optB88-vdW gives Y2RuNiZn in Imm2 (remark: doubtful: it includes the strain energy of another functional's geometry) a formation energy of -0.5 eV per atom.
optB88-vdW gives ZnYSn2 in I4/mmm (remark: doubtful: it includes the strain energy of another functional's geometry) a formation energy of -0.4 eV per atom.
TM predicts that rhombohedral cadmium metastannate ((10-10) biaxial strain, ε = -1.2%) has a computed smallest direct gap of 1.429 eV. As measured, unstrained CdSnO3 (ilmenite, R-3) has a band gap of 3.07 eV.
rVV10 predicts that AuIn2SbTe2 in I-4m2 has a shear modulus (Hill average) of 12.49 GPa, a Young's modulus (Hill average) of 33.97 GPa, an elastic constant C11 of 59.78 GPa, an elastic constant C12 of 26.75 GPa, an elastic constant C13 of 35.33 GPa and an elastic constant C33 of 49.96 GPa.
GGA-PBEsol gives Ba2AuCu2 in R-3m (remark: without LO-TO splitting) a highest zone-center phonon frequency of 176 cm⁻¹.
PET-OMAD-S (machine-learned potential) predicts that Al2B3P5 in Imm2 has a mean lattice thermal conductivity at 300 K of 63.09 W/(m K) and a mean lattice thermal conductivity at 300 K with a single isotope of each element of 64.12 W/(m K).
r2SCAN+D4 predicts that CuAlS2 (copper aluminum sulfide) in P42/m has a static dielectric constant of 6. Experiment gives CuAlS2 (I-42d) a static permittivity of 7.
r2SCAN meta-GGA predicts that K3ClBr2 in P-3m1 has a volume of 34 Å³ per atom.